{"formula": "near-interface oxygen vacancy in a-Al2O3/a-In3GaZn2O8", "case": "mixed In/Zn coordination (2 In, 2 Zn), 5.2 Å inside a-In3GaZn2O8 from interface 2", "xc": "r²SCAN", "remark": "one site in one model; one charge is only metastable; the glass itself may hold the carrier; a lower structure may be missing; the same calculation in HSE06 missed its lab check", "ε(+2/+1) − E_VBM, a-In3GaZn2O8 [eV]": 1.93, "ε(+2/0) − E_VBM, a-In3GaZn2O8 [eV]": 1.43}
{"formula": "near-interface oxygen vacancy in a-HfO2/a-In3GaZn2O8", "case": "5.5 Å deep in the a-In3GaZn2O8 layer measured from interface 2, bonded to 1 Ga, 1 In and 1 Zn", "xc": "HISS", "remark": "one site in one model; one charge is only metastable; the glass itself may hold the carrier; a nearby site is lower; a lower state of another sort isn't counted; not converged with the cell's size; a lower structure may be missing; the same calculation in HSE06 missed its lab check", "ε(+2/+1) − E_VBM, a-In3GaZn2O8 [eV]": 3.41}